{"formula": "Ca2RuH6", "sg": "Fm-3m", "xc": "optB88-vdW", "average volume per atom [Å³ per atom]": 10.3}
{"formula": "HfTi4S10", "sg": "C2/m", "case": "(001)-plane biaxial strain: -0.8%", "xc": "EV93", "calculated smallest direct gap [eV]": 0.337}
{"formula": "Ti2TaWN4", "sg": "I4/mmm", "xc": "HSE06", "calculated bandgap [eV]": 0.00}
{"formula": "TiSnSe4", "sg": "C2/m", "case": "(100)-plane biaxial strain: -1.2%", "xc": "rVV10", "lattice parameter a [Å]": 13.78, "b [Å]": 3.689, "length of lattice vector c [Å]": 6.695, "density ρ [g/cm3]": 5.376, "nearest-neighbor distance averaged over all atoms [Å]": 2.632, "shortest Sn nearest-neighbour distance [Å]": 2.752}
{"formula": "MgCdHgMnO4", "sg": "Cm", "xc": "LDA", "remark": "not the ground state", "magnetic moment per atom [μB per atom]": 0.58}
{"formula": "Sc2MoB6", "sg": "P6/mmm", "xc": "LDA", "remark": "without LO-TO splitting", "highest-frequency Γ mode without LO–TO splitting [cm⁻¹]": 884}
{"formula": "CaInICl2", "sg": "Cmc21", "xc": "HSE06", "calculated bandgap [eV]": 3.69}
{"formula": "Mg4Sn3GeAs8", "sg": "P1", "xc": "PBEsol", "remark": "without LO-TO splitting", "highest-frequency Γ mode without LO–TO splitting [cm⁻¹]": 291}